First-principles data

Calculations on bis(ethylcyclopentadienyl)ruthenium adsorbed on a full inhibitor layer of trichloro(propyl)silane (bound by Si(nPr)Cl3 → SiC3H7Cl* + 2 Cl*; 1.3 per nm²), less one molecule per cell, on clean Ru(0001) surface (1.57 nm² of surface per supercell) with transition-state theory on rev-vdW-DF2//r2SCAN+rVV10 (remark: not checked against measurements; with estimated vibrations) yield a Arrhenius activation energy of molecular desorption (250 °C) of 2.63 eV, a log10 of the rate constant of molecular desorption in s⁻¹ (150 °C) of -12.9, a log10 of the rate constant of molecular desorption in s⁻¹ (250 °C) of -6.8 and a log10 of the rate constant of molecular desorption in s⁻¹ (350 °C) of -2.8.
With transition-state theory on rev-vdW-DF2//r2SCAN+rVV10, we obtain for butanethiol adsorbed on TiN(111) terminated by a full O overlayer where the next N plane would sit, with one H per three O (0.93 nm² of surface per supercell) (remark: not checked against measurements) a Arrhenius activation energy of molecular desorption (250 °C) of 0.68 eV, a log10 of the rate constant of molecular desorption in s⁻¹ (150 °C) of 9.5, a log10 of the rate constant of molecular desorption in s⁻¹ (250 °C) of 11.1, a log10 of the rate constant of molecular desorption in s⁻¹ (350 °C) of 12.1 and a log10 of the rate constant of molecular desorption in s⁻¹ (450 °C) of 12.8.
With transition-state theory on rev-vdW-DF2//r2SCAN+rVV10, we obtain for bis(ethylcyclopentadienyl)ruthenium adsorbed on a full inhibitor layer of methanesulfonic acid (bound by MeSO3H → CH3SO3* + ½ H2; 5.4 per nm²), less one molecule per cell, on clean Cu(111) surface (1.48 nm² of surface per supercell) (remark: not checked against measurements; the reference layer relaxed to a lower form; with estimated vibrations) a Arrhenius activation energy of molecular desorption (250 °C) of 0.60 eV, a log10 of the rate constant of molecular desorption in s⁻¹ (150 °C) of 11.0 and a log10 of the rate constant of molecular desorption in s⁻¹ (250 °C) of 12.4.
With transition-state theory on ωB97M-V//r2SCAN+rVV10, we obtain for dichlorodimethylsilane adsorbed on NH₂/NH-terminated amorphous Si₃N₄ (4.3 NH₂/nm², 4.3 NH/nm²) (1.16 nm² of surface per supercell) (remark: not checked against measurements; one patch of a glass that a learned potential made; the slab has a lower form) a Arrhenius activation energy of molecular desorption (250 °C) of 0.57 eV, a log10 of the rate constant of molecular desorption in s⁻¹ (150 °C) of 10.6, a log10 of the rate constant of molecular desorption in s⁻¹ (250 °C) of 11.9 and a log10 of the rate constant of molecular desorption in s⁻¹ (350 °C) of 12.7.